Crystal & Symmetry & Case & Method & Work function [eV] \\
\hline
(110) cubic IrLiSbSc surface & F$\bar{4}$3m & 9.0-Å-thick slab & HSE06 & 2.51 \\